{"formula": "MoOCl4 on clean W(110)", "case": "coverage 0.88 per nm², reacted: split into MoCl2 (on W), O (on W) and 2 × Cl (on W), 1 Mo-O and 2 Mo-Cl bonds opened", "xc": "vdW-DF2", "shortest Mo_ads–W_surf bond distance [Å]": 2.51}